First-principles data

When Ca3CS in Pm-3m is calculated with rSCAN (remark: without LO-TO splitting), the highest-frequency Γ mode without LO–TO splitting is 402 cm-1.
When MgCl2 in P42/mnm is calculated with PBE (remark: without LO-TO splitting), the highest-frequency Γ mode without LO–TO splitting is 308 cm-1.
We ran MACE-MPA-0 (machine-learned potential) on ordered Ga0.5Al0.5Bi in P-4m2 (on the lattice of GaAlSb2) (remark: without LO-TO splitting) and found that its highest-frequency Γ mode without LO–TO splitting is 297 cm-1.
We ran MACE-MPA-0 (machine-learned potential) on a 2D slab of TaTeSe (remark: without LO-TO splitting) and found that its highest-frequency Γ mode without LO–TO splitting is 237 cm-1.